DFT results

Q: What does DFT (PBE) give for the BaCuCoAs₂ (100) surface in I-4m2 (d_slab = 8.3 Å)?
A: The density of states within about 0.2 eV of the Fermi level is 0.714 states/eV per atom, the spin polarisation near the Fermi level is -13.22 % and the largest spin moment on one atom is 1.090 μB.

Task: estimate the PET-OMAD-S (machine-learned potential) result for L21 Ru₂TiSn.
Answer: energy of formation -0.60 eV per atom

Q: What does RPBE give for the ZnGeN₂ (010) surface in P2₁/c (d_slab = 15.9 Å)?
A: The ionization potential is 5.65 eV.

Task: estimate the vdW-DF-cx result for the Si₃Ge₂C₃ (110) surface in Fmm2 (d_slab = 11.9 Å).
Answer: work function 4.76 eV

Task: estimate the DFT (PBEsol) result for ordered Al₀.₅In₀.₅P in P-4m2 (remark: doubtful: it includes the strain energy of another functional's geometry).
Answer: energy of mixing from InP and AlP in the F-43m structure 10.66 meV/atom

Q: What does MACE-MPA-0 (machine-learned potential) give for CoPtSi₂ in P2₁?
A: The volume is 12.7 Å³ per atom.

Task: estimate the SevenNet-l3i5 (machine-learned potential) result for ordered HfSi₀.₅Ge₀.₅O₄ in Immm.
Answer: bulk modulus 225 GPa

Task: estimate the r2SCAN meta-GGA result for ordered Al₀.₂₅In₀.₇₅P₀.₅As₀.₂₅Sb₀.₂₅ in Cm.
Answer: hole mass (harmonic mean over directions) 0.157 m_e

Task: estimate the DFT (PBEsol) result for the ordered In₀.₅Al₀.₅P₀.₅Sb₀.₅ (11-20) surface in R3m (d_slab = 4.2 Å).
Answer: electron affinity 3.74 eV

Task: estimate the DFT (PBEsol) result for the hexagonal ZnTe (10-10) surface in P6₃mc (d_slab = 7.4 Å).
Answer: ionization potential 5.20 eV
As measured, ZnTe (phase not stated) has an ionisation energy of 5.76 eV (photothreshold).

Q: What does r2SCAN meta-GGA give for the TiAl₂ (001) surface in Cmcm (d_slab = 9.4 Å)?
A: The density of states within about 0.2 eV of the Fermi level is 0.685 states/eV per atom.

Q: What does HSE06@PBE give for a free-standing 2D crystal of ordered Hf₀.₅Zr₀.₅S₂ in P2/m (1 layer thick)?
A: The electron affinity is 4.86 eV.